Compound & Symmetry & Case & Method & Remark & Result \\
\hline
(010)-oriented 180° domain boundary in polar orthorhombic Zr$_{0.964}$Si$_{0.036}$O$_{2}$, space group Pca2_1 & - & tetragonal order parameter reversed, polar layers in phase, local symmetry Pbca, one randomly generated arrangement with 168 sites & HSE06 on r2SCAN+rVV10 geometries & not checked against measurements; a lower form on the path isn't counted & domain wall energy 31 mJ/m² \\
Cl interstitial in amorphous Ga$_{2}$O$_{3}$ & - & E$_{F}$ = E$_{CBM}$, with respect to ½Cl$_{2}$, site geometry at charge -1: chloride ion, d(Cl–Ga) = 2.31 and 2.35 Å & HSE06 (relaxed in HSE06) & a learned potential made the glass; not checked against measurements; one site in one model & formation energy in charge state -1 -1.47 eV \\
van der Waals stack of 3 MoS$_{2}$ monolayers in AbA/BcB/AbA registry & - & stacking read from the bottom up, capitals denote anions, electrostatically doped in a symmetric double-gate geometry, carrier temperature 300 K, ions clamped & rev-vdW-DF2 & not checked against measurements & fraction of free carriers localised on layer 1 from the bottom at a hole concentration of 0.3×10¹³ cm⁻² 0.20; fraction of free carriers localised on layer 2 from the bottom at a hole concentration of 0.3×10¹³ cm⁻² 0.61; fraction of free carriers localised on layer 3 from the bottom at a hole concentration of 0.3×10¹³ cm⁻² 0.20; fraction of free carriers localised on layer 1 from the bottom at an electron concentration of 0.3×10¹³ cm⁻² 0.31; fraction of free carriers localised on layer 2 from the bottom at an electron concentration of 0.3×10¹³ cm⁻² 0.38; fraction of free carriers localised on layer 3 from the bottom at an electron concentration of 0.3×10¹³ cm⁻² 0.31 \\
gaseous S2F10 & - & name: disulfur decafluoride & ωB97M-V without VV10//ωB97X-D3(BJ) & not checked against measurements & static electronic polarizability (α$_{xx}$ + α$_{yy}$ + α$_{zz}$)/3 8.90 Å³ \\
single Mo adatom on Ta(110) with 0.25 ML Ni substituted into the top layer & - & - & GGA-PBEsol & the same calculation in r2SCAN+rVV10 missed its lab check on metal adatoms; the added element's arrangement is assumed & adsorption energy relative to the free atom (negative = bound) -5.963 eV \\
reaction Ti(CH3CH(CH3)O)4(g) + 3/2 [AlCl3]2(g) + 5/2 H2(g) → Al3Ti(s) + 4 CH3C(CH3)O(g) + 9 HCl(g) & - & - & r2SCAN+rVV10//rev-vdW-DF2 & this method missed its lab check, putting depositions too far uphill & electronic energy of reaction 17.61 eV; Gibbs free energy of reaction at 200 °C and 1 bar partial pressure of each gas 11.02 eV; Gibbs free energy of reaction at 300 °C and 1 bar partial pressure of each gas 9.79 eV; Gibbs free energy of reaction at 400 °C and 1 bar partial pressure of each gas 8.58 eV \\
m-phase ZrO$_{2}$ (P21/c) containing scandium at 3.12% and niobium at 3.12% of all cations & - & cell and ions relaxed to zero stress, single Zr$_{30}$ScNbO$_{64}$ SQS cell & r2SCAN+rVV10 & - & effective coordination of Sc atoms 6.6; mean bond length around Sc 2.156 angstrom; effective coordination of Zr atoms 6.7; mean bond length around Zr 2.141 angstrom; effective coordination of Nb atoms 6.4; mean bond length around Nb 2.042 angstrom \\
interstitial Li in amorphous Sc$_{2}$O$_{3}$ & - & q = +1, E$_{F}$ = E$_{g}$/2 above the VBM, average of the lowest-energy sites of all cells & HSE06 on r2SCAN geometries & not checked against measurements; a learned potential made the glass & dissolution energy with respect to a free Li atom -3.57 eV \\
bare Si(100) in the p(2×2) buckled-dimer reconstruction & - & N atom (bonded to 3 Si, and to Si of the surface) of intact adsorbed trisilylamine, surface coverage 0.85 nm⁻² & r2SCAN ΔSCF on r2SCAN+rVV10 geometries & not checked against measurements; at best metastable, as a reacted form is lower & ΔBE(N 1s) vs. gas-phase SiH$_{3}$(NSi$_{2}$H$_{6}$) (reference N bonded to 3 Si) 0.33 eV; N 1s XPS shift due to initial-state effects, relative to N with 3 bonded Si neighbors in SiH$_{3}$(NSi$_{2}$H$_{6}$) vapor 2.58 eV; screening contribution to the N 1s binding energy shift with respect to N bound to 3 Si atoms in gaseous SiH$_{3}$(NSi$_{2}$H$_{6}$) -2.25 eV \\
trigonal Ba$_{7}$Al$_{13}$ & P$\bar{3}$m1 & r2SCAN lattice parameters and atomic positions & r2SCAN + SOC & - & specific Sharvin conductance, (0001) plane 0.108 ×10¹⁵ S/m²; specific Sharvin conductance, (10$\bar{1}$0) plane 0.267 ×10¹⁵ S/m²; specific Sharvin conductance, (11$\bar{2}$0) plane 0.263 ×10¹⁵ S/m²; specific Sharvin conductance, (10$\bar{1}$1) plane 0.262 ×10¹⁵ S/m² \\
amorphous 1:1:2 indium-gallium-zinc oxide & - & O atom (of a hydroxyl; neighbours Zn at 2.05 Å (which has 5 O), In at 2.24 Å (6 O), Zn at 2.24 Å (4 O); H at 0.972 Å; 0.97 Å from the defect) at interstitial H (charge -1; as a hydroxyl; nearest metals Zn at 2.5 Å, In at 2.6 Å, Zn at 2.6 Å, Zn at 2.9 Å and Zn at 3.0 Å) & HSE06 on r2SCAN geometries & such values missed their lab check; a learned potential made the glass; it may ionize in a larger cell; metals trap two of the electrons, and in HSE06 such forms are almost never as stable as charge +1; includes a lasting rearrangement of the glass & C_Q(¹⁷O) -5.85 MHz; asymmetry parameter η of the electric field gradient tensor 0.21 \\
the reaction CHNC(CH3)NC* → CNC(CH3)NC* + H* on Co(0001) & - & - & harmonic transition-state theory on optB88-vdW//rev-vdW-DF2 & the same calculation in rev-vdW-DF2 missed its lab check on barriers & log10(k$_{f}$/s⁻¹) at 200 °C 12.1; log10(k$_{f}$/s⁻¹) at 300 °C 12.4; log10(k$_{f}$/s⁻¹) at 400 °C 12.7; log₁₀(k_−1/s⁻¹), reverse step, per site with θ = 1 for each reacting adsorbate, T = 300 °C 6.2 \\
second transition state in the aqueous cleavage of the Si-N bond of Si(OH)3-NHSiH3 (a cluster model of silicon nitride) by water & - & 3 further explicit waters, in pure water, associative path; at this point: Si-N breaks & ωB97M-V/SMD//B3LYP-D4 & - & Si-N Wiberg bond order (bond to the leaving group) 0.19; q$_{IAO}$(central Si) 1.90 e; q$_{IAO}$(leaving N) -0.97 e \\
gaseous BMeCl2 & - & name: dichloro(methyl)borane & ωB97M-V without VV10//ωB97X-D3(BJ) & - & electric dipole moment 1.40 D \\
one Al atom on free-standing pristine monolayer h-BN, at 6% biaxial tension & - & - & rev-vdW-DF2 on r2SCAN+rVV10 geometries & the same calculation in r2SCAN+rVV10 missed its lab check & binding energy at the global-minimum site with respect to the free atom, positive if bound 0.49 eV; transition-state energy for penetration relative to the free atom 2.36 eV \\
the reaction CH3NH* → CH2NH* + H* on Si-terminated PtSi(011) (axes b < a < c) & - & - & rev-vdW-DF2 & not checked against measurements & reaction energy relative to isolated adsorbed species, without coadsorbate interactions 0.07 eV \\